First-principles data

## bare α-Al2O3(0001), surface Al atom (bonded to 3 O, and to Cl of the adsorbate; 0.5 Å above the adsorbate-free surface's top heavy atom) beside reacted SiMe2Cl2 (split into C2H6ClSi (on O) and Cl (on Al)), coverage 0.73 per nm²
r²SCAN ΔSCF on r²SCAN+rVV10 geometries results
remark: its lab check passed, but had no case like this; other products may be lower
Al 2p3/2 binding energy shift relative to the substrate peak: -0.78 eV
initial-state component of the Al 2p3/2 binding energy shift with respect to the substrate line: -1.08 eV
final-state contribution to the Al 2p3/2 core-level shift relative to the substrate peak: 0.30 eV

## bare AlN(10-10), surface Al atom (bonded to 3 N, and to N of the adsorbate; level with the adsorbate-free surface's top heavy atom; one of 3 alike) beside the adsorbed product of the step Ti(NMe2)4 → Ti(NMe2)3* + NMe2*, coverage 1.08 per nm²
r²SCAN ΔSCF on r²SCAN+rVV10 geometries results
remark: its lab check passed, but had no case like this; the product may have lower forms
Al 2p3/2 binding energy shift relative to the substrate peak: 0.36 eV
initial-state component of the Al 2p3/2 binding energy shift with respect to the substrate line: 0.36 eV
final-state contribution to the Al 2p3/2 core-level shift relative to the substrate peak: 0.00 eV